{"compound": "Sc4In2O9", "space_group": "Cm", "method": "DFT (PBEsol)", "energy relative to the composition-weighted average of In2O3 and Sc2O3 in their C2/m forms [meV per atom]": 26.29}